{"compound": "Mo(110)-(2×1) with 0.5 ML of O in threefold hollow sites", "system": "surface Mo atom (bonded to O and 10 Mo, and to O of the adsorbate; 1.1 Å below the adsorbate-free surface's top heavy atom) beside intact adsorbed acetone, surface coverage 0.89 nm⁻²", "method": "r²SCAN on r²SCAN+rVV10 geometries", "Mo Bader charge (ground state) [e]": 0.55, "Bader atomic charge q(Mo) in the core-hole final state, hole charge counted [e]": 0.12}